Computed values

With PBEsol, we obtain for interstitial C at the Σ5 (310)[001] symmetric tilt grain boundary in θ-CuAl2 (0.91 nm² per solute atom) (remark: not checked against measurements) a segregation energy from an interstitial site in bulk CuAl2 (negative if bound) (most stable site) of -0.28 eV.